Q: What does PBEsol give for the point defect Te_Se (site 2 of 3) in Pb₇S₄Se₃ in P1, No. 1 (1 out of 6)?
A: The lattice constant a is 4.275 Å, the lattice constant b is 4.267 Å, the lattice constant c is 21.16 Å, the mean distance from the doped site to its 6 nearest neighbours is 3.079 Å and the change in volume per atom is 1.507 %.